hydroxylated m-HfO₂(001) at a bridging OH coverage of 7.6 nm⁻², surface Hf atom (bonded to 6 O, and to N of the adsorbate; 0.9 Å below the adsorbate-free surface's top heavy atom) beside the adsorbed product of the step O-H* + O-Hf(NEtMe)3* → (O)2Hf(NEtMe)2* + HNEtMe (earlier: Hf(NEtMe)4 binds at O-H and loses NEtMe as HNEtMe), areal coverage of 0.95 per square nanometer by PBEsol ΔSCF on r²SCAN+rVV10 geometries (remark: its lab check passed, but had no case like this; the product may have lower forms; less sure for a transition metal in a compound) -> ΔBE(Hf 4f7/2) vs. the substrate peak -0.07 eV